Computed values

DFT-HSE06 gives PbSiGe2 [Pmm2] (remark: without LO-TO splitting) a top zone-centre optical mode of 356 cm-1. RPA@r2SCAN predicts that GaAl<sub>3</sub>N<sub>2</sub>As<sub>2</sub> [P3m1] has an E<sub>f</sub> of -0.5 eV/atom.